Simulation summary

We ran DFT (r2SCAN) on an oxygen divacancy in baddeleyite-type HfO2 (on the O site with 4 Hf neighbours at a mean 2.20 Å and the O site with 3 Hf neighbours at a mean 2.08 Å, net spin 1 μB at charge +1 and 0 μB at charge 0) (remark: this method missed its lab check) and found that its (0/+) CTL above the VBM is 3.40 eV and its (0/+) CTL below the CBM is 1.19 eV. When bismuth incorporated on the aluminum sublattice in α-Al2O3 (R-3c) (net spin 0 μB at charge 0 and 1 μB at charge -1) is calculated with DFT (r2SCAN) (remark: this method missed its lab check), the (−/0) CTL above the VBM is 6.29 eV and the (−/0) CTL below the CBM is 0.86 eV. We ran HISS on gold incorporated on the hafnium sublattice in ZrHfO4 (Pc) (net spin 0 μB at charge -3 and 1 μB at charge -4) (remark: it has rearranged away from the named sites; one charge is never the lowest (negative U); this method missed its lab check) and found that its (4−/3−) CTL above the VBM is 6.05 eV and its (4−/3−) CTL below the CBM is 0.44 eV. We ran DD-RSH-CAM on P on Zn's site in MgZnSe2 (P-4m2) (an ordered alloy) and found that its (0/+) CTL above the VBM is 2.17 eV, its (0/+) CTL below the CBM is 1.58 eV, its (−/0) CTL above the VBM is 2.76 eV, its (−/0) CTL below the CBM is 0.99 eV, its (2−/−) CTL above the VBM is 3.28 eV and its (2−/−) CTL below the CBM is 0.47 eV. When B on Si's site next to interstitial Li in alpha-quartz SiO2 (P3221) (in its lowest form at each charge) is calculated with hybrid DFT (HSE06) (remark: not checked against measurements), the (0/+) CTL above the VBM is 0.78 eV. We ran DD-r2SCAN on cobalt incorporated on the aluminum sublattice in wurtzite AlN (net spin 5 μB at charge +1 and 4 μB at charge 0) and found that its (0/+) CTL above the VBM is 0.97 eV and its (0/+) CTL below the CBM is 5.68 eV. When interstitial ruthenium in ZrSiO4 (I41/amd) is calculated with hybrid DFT (HSE06) (remark: a lower state may be missing; less sure for a partly filled d or f shell; a charge may not be stable; the host's gap may be too narrow; this method missed its lab check), the (+/2+) CTL above the VBM is 4.03 eV, the (+/2+) CTL below the CBM is 2.42 eV, the (0/+) CTL above the VBM is 4.21 eV and the (0/+) CTL below the CBM is 2.25 eV.